{"compound": "joegoldsteinite (MnCr2S4)", "method": "DFT (r2SCAN)", "net spin moment [Bohr magnetons per atom]": 0.86, "experimental value": "saturation moment per atom 0.186 μB (spinel, low temperature, canted Mn sublattice)"}
{"compound": "Fe3Co2NiSi2", "space_group": "P-4m2", "method": "DFT (r2SCAN)", "formation energy from the elements [eV per atom]": -0.35}
{"compound": "CoNi", "space_group": "Pmma", "method": "DFT (r2SCAN)", "volume per atom [Å³ per atom]": 10.6}
{"compound": "NaLi3Mg2Cd2Bi4", "space_group": "P-42m", "method": "hybrid DFT (HSE06)", "calculated E_g^dir [eV]": 0.25}